Computed values

Q: What does BEEF-vdW give for tetragonal As1 Ga2 In1 P2 (space group I4̄m2, tetragonal) (biaxial ε∥ = +2.4%, (001) plane)?
A: The average volume per atom is 24.5 Å3/atom.

Q: What does SevenNet-0 (machine-learned potential) give for GdZnAsO (space group R-3m)?
A: The formation enthalpy is -1.83 eV per atom.

Q: What does r2SCAN give for rhombohedral As4 Ga3 In2 N1 (space group R3m, rhombohedral) ((0001)-plane biaxial strain: +3%, cell clamped out of plane) (remark: without LO-TO splitting)?
A: The highest optical phonon frequency at Γ is 570 cm-1.

Q: What does PBEsol give for VSe2 (space group Pbca) (on the lattice of HfSe2) (remark: without LO-TO splitting)?
A: The highest optical phonon frequency at Γ is 271 cm-1.

Q: What does HSE06 give for Al4GaN5 (space group Immm) (-1.2% biaxial strain in the (001) plane)?
A: The calculated minimum direct band gap is 4.795 eV.

Task: estimate the HSE06 result for tetragonal Cl2 Li1 Rb1 (space group P4/nmm, tetragonal).
Answer: min. optical phonon freq. at Γ (imag. as negative) 38.65 cm-1

Task: estimate the r2SCAN result for rhombohedral Ac1 Cs1 Se1 Te1 (space group R3m, rhombohedral).
Answer: min. optical phonon freq. at Γ (imag. as negative) 45.89 cm-1, mean high-frequency relative permittivity 4.775, isotropically averaged refractive index n(λ → ∞) 2.185 and linear birefringence (e-ray index minus o-ray index) -0.179

Task: estimate the MACE-MPA-0 (machine-learned potential) result for tetragonal Ga4 N2 P1 Sb1 (space group P4̄m2, tetragonal).
Answer: arithmetic mean of the Voigt and Reuss shear moduli 22.51 GPa, aggregate Young's modulus Y (VRH) 60.86 GPa, c11 100.8 GPa, c12 50.71 GPa, c13 55.07 GPa and c33 92.09 GPa